Computed values

the reaction Al(CH3)3* → Al(CH3)2* + CH3* on Rh(111) precovered with 1.3 hfac per nm² (1.57 nm² cell, hfac: hexafluoroacetylacetonate) was studied in rev-vdW-DF2 (remark: this method missed its lab check on clean surfaces' barriers; the clean surface's cell may differ in width), where its transition-state destabilization relative to the clean surface, both energies referenced to the gas (positive = less stable) equals -0.04 eV.

Within RPBE//rev-vdW-DF2, the reaction Ru(cymene)(tmm)* → Ru(CH2C(CH)CH2)(cymene)* + H* on Ru(0001) precovered with 7.5 NH per nm² (1.59 nm² cell, cymene: p-cymene, tmm: trimethylenemethane) (remark: the layer has a lower arrangement that the search missed; the clean surface's value is doubtful; it binds differently on the clean surface) is found to have a transition-state destabilization relative to the clean surface, both energies referenced to the gas (positive = less stable) of 1.12 eV.

Within RPBE//rev-vdW-DF2, SiH3Cl(ads) → SiH2Cl(ads) + H(ads) on Si-terminated TaSi2(10-12), CH3O-precovered at 7.9 nm⁻² (periodic surface cell of 1.53 square nanometres) (remark: the layer has a lower arrangement that the search missed; the saddle has no imaginary mode on a rigid slab; the surface itself rearranges; the search may have missed a lower arrangement of the layer; may include a further rebuilding of the surface; the saddle is mainly another motion than the bond's breaking) is found to have a transition-state destabilization relative to the clean surface, both energies referenced to the gas (positive = less stable) of 1.24 eV.

the reaction TiCpCl3* → Ti(cyclo[CCHCHCHCH])Cl3* + H* on Al-terminated Al3Ti(110) precovered with 8.6 Cl per nm² (1.4 nm² cell) was studied in rev-vdW-DF2 (remark: this method missed its lab check on clean surfaces' barriers; the surface itself rearranges; the layer rearranges into a higher form than its reference, and a lower one may exist; may include a further rebuilding of the surface; the layer is metastable; it binds differently on the clean surface), where its transition-state destabilization relative to the clean surface, both energies referenced to the gas (positive = less stable) equals 1.44 eV.

Within r2SCAN+rVV10//rev-vdW-DF2, the reaction Mo(N(CH3)2)4* → Mo(CH3NCH2)(N(CH3)2)3* + H* on Mo(321) precovered with 5.4 Si per nm² (1.67 nm² cell) (remark: the same calculation in rev-vdW-DF2 missed its lab check on clean surfaces' barriers; the clean surface was searched harder than the layer; it binds differently on the clean surface) is found to have a transition-state destabilization relative to the clean surface, both energies referenced to the gas (positive = less stable) of 3.47 eV.

Within optB88-vdW//rev-vdW-DF2, SiH2I2* dissociation to SiH2I* + I* on the Ru/Si termination of CsCl-type RuSi(110), Si-precovered at 14.4 nm⁻² (periodic surface cell of 0.97 square nanometres) (remark: the same calculation in rev-vdW-DF2 missed its lab check on clean surfaces' barriers; it binds differently on the clean surface; the clean surface's value is doubtful) is found to have a transition-state destabilization relative to the clean surface, both energies referenced to the gas (positive = less stable) of 1.58 eV.

bond scission in SiH3N(CH3)2* to give N(CH3)2* and SiH3* on Si-terminated NbSi2(10-12) with a pre-existing Br adlayer of 6.5 atoms per nm² (periodic surface cell of 1.53 square nanometres) was studied in RPBE//rev-vdW-DF2 (remark: the surface itself rearranges; it binds differently on the clean surface), where its transition-state destabilization relative to the clean surface, both energies referenced to the gas (positive = less stable) equals 3.28 eV.

MoCl5* → MoCl4* + Cl* on Si-terminated Mo3Si(110) with 7.4 Cl nm⁻² preadsorbed (periodic surface cell of 1.35 square nanometres) was studied in RPBE//rev-vdW-DF2 (remark: the layer rearranges into a higher form than its reference, and a lower one may exist; it binds differently on the clean surface), where its transition-state destabilization relative to the clean surface, both energies referenced to the gas (positive = less stable) equals 5.03 eV.

I loss from adsorbed AlI3 to give AlI2* and I* on the Al/Ir termination of IrAl(110) after preadsorption of 9.8 F atoms nm⁻² (periodic surface cell of 1.02 square nanometres) was studied in optB88-vdW//rev-vdW-DF2 (remark: the same calculation in rev-vdW-DF2 missed its lab check on clean surfaces' barriers; the layer has a lower arrangement that the search missed; the barrier may be too high, as the path starts above the reactants' lowest state; the saddle has no imaginary mode on a rigid slab; the surface itself rearranges; the layer rearranges into a higher form than its reference, and a lower one may exist; the search may have missed a lower arrangement of the layer; may include a further rebuilding of the surface; the clean surface's value is doubtful), where its transition-state destabilization relative to the clean surface, both energies referenced to the gas (positive = less stable) equals 0.25 eV.

Within RPBE//rev-vdW-DF2, the surface reaction CoH(PF3)4_ad → Co(PF3)4_ad + H_ad on Si-terminated CoSi2(111) in the presence of 6.1 coadsorbed Co per nm² (periodic surface cell of 1.49 square nanometres) (remark: the barrier may be far too high, as the path may not begin at the reactant's lowest pose; the program warned about an electronic state; only an estimate, as no saddle converged; it binds differently on the clean surface) is found to have a transition-state destabilization relative to the clean surface, both energies referenced to the gas (positive = less stable) of 0.02 eV.

the reaction Ir(MeCp)(cod)* → Ir(cyclo[C(CH2)CHCHCHCH])(cod)* + H* on Ir(211) precovered with 5.5 H per nm² (1.82 nm² cell, cod: 1,5-cyclooctadiene) was studied in RPBE//rev-vdW-DF2 (remark: the barrier may be far too high, as the path may not begin at the reactant's lowest pose; it binds differently on the clean surface), where its transition-state destabilization relative to the clean surface, both energies referenced to the gas (positive = less stable) equals 1.81 eV.

the reaction Ni(tmeda)Cl2* → NiCl2* + tmeda* on Al/Ni-terminated NiAl(110) precovered with 11.0 H per nm² (1.64 nm² cell, tmeda: tetramethylethylenediamine) was studied in rev-vdW-DF2 (remark: this method missed its lab check on clean surfaces' barriers; the clean surface's value is doubtful; only an estimate, as no saddle converged; it binds differently on the clean surface), where its transition-state destabilization relative to the clean surface, both energies referenced to the gas (positive = less stable) equals 0.03 eV.

the reaction SiH3CH3* → SiH2CH3* + H* on Ni/Si-terminated NiSi(111) precovered with 1.9 acac per nm² (1.54 nm² cell, acac: acetylacetonate) was studied in optB88-vdW//rev-vdW-DF2 (remark: the same calculation in rev-vdW-DF2 missed its lab check on clean surfaces' barriers; the clean surface's cell may differ in width; it binds differently on the clean surface), where its transition-state destabilization relative to the clean surface, both energies referenced to the gas (positive = less stable) equals -0.06 eV.

the surface step Co(CO)4(ads) → Co(CO)3(ads) + CO(ads) on Co/Si-terminated CoSi(100) with a preadsorbed CO coverage of 3.4 nm⁻² (periodic surface cell of 1.17 square nanometres) was studied in optB88-vdW//rev-vdW-DF2 (remark: the same calculation in rev-vdW-DF2 missed its lab check on clean surfaces' barriers; only an estimate, as no saddle converged; the clean surface's value is doubtful; the top lies below the separated reactants or products), where its transition-state destabilization relative to the clean surface, both energies referenced to the gas (positive = less stable) equals 0.06 eV.

Within rev-vdW-DF2, the reaction Ni(PF3)* → Ni* + PF3* on Ni-terminated δ-Ni2Si(100) (axes b < a < c) precovered with 1.9 PF3 per nm² (periodic surface cell of 1.05 square nanometres) (remark: this method missed its lab check on clean surfaces' barriers; the clean surface's value is doubtful) is found to have a transition-state destabilization relative to the clean surface, both energies referenced to the gas (positive = less stable) of 0.22 eV.

Within rev-vdW-DF2, Pt(CH2CHCH2)2* → Pt(CH2CHCH2)(CH2CHCH)* + H* on Si-terminated PtSi(011) (b < a < c) with 17.7 Pt nm⁻² preadsorbed (periodic surface cell of 1.58 square nanometres) (remark: this method missed its lab check on clean surfaces' barriers; DFT didn't follow the whole path; it binds differently on the clean surface) is found to have a transition-state destabilization relative to the clean surface, both energies referenced to the gas (positive = less stable) of 0.87 eV.

the decomposition of surface-bound SiH2I2 to surface-bound SiH2I and I on Si-terminated IrSi(011) (b < a < c) bearing an Si precoverage of 7.6 per nm² (periodic surface cell of 1.57 square nanometres) was studied in r2SCAN+rVV10//rev-vdW-DF2 (remark: the same calculation in rev-vdW-DF2 missed its lab check on clean surfaces' barriers; DFT didn't follow the whole path; it binds differently on the clean surface; the clean surface's value is doubtful), where its transition-state destabilization relative to the clean surface, both energies referenced to the gas (positive = less stable) equals 0.07 eV.

adsorbed Al(CH3)3 splitting into adsorbed Al(CH3)2 and adsorbed CH3 on the Al-terminated (110) facet of Al3Ta, precovered with 8.6 CH3O nm⁻² (periodic surface cell of 1.4 square nanometres) was studied in RPBE//rev-vdW-DF2 (remark: the layer has a lower arrangement that the search missed; the saddle has no imaginary mode on a rigid slab; the surface itself rearranges; the layer rearranges into a higher form than its reference, and a lower one may exist; the clean surface was searched harder than the layer; getting through the layer probably has a higher barrier; it binds differently on the clean surface; the clean surface's value is doubtful), where its transition-state destabilization relative to the clean surface, both energies referenced to the gas (positive = less stable) equals 3.89 eV.

the reaction SiHCl3* → SiHCl2* + Cl* on Si-terminated tetragonal MoSi2(112) precovered with 5.6 I per nm² (1.24 nm² cell) was studied in optB88-vdW//rev-vdW-DF2 (remark: the same calculation in rev-vdW-DF2 missed its lab check on clean surfaces' barriers; the barrier may be too high, as the path starts above the reactants' lowest state; the surface itself rearranges; the layer rearranges into a higher form than its reference, and a lower one may exist; the search may have missed a lower arrangement of the layer; it binds differently on the clean surface), where its transition-state destabilization relative to the clean surface, both energies referenced to the gas (positive = less stable) equals 1.12 eV.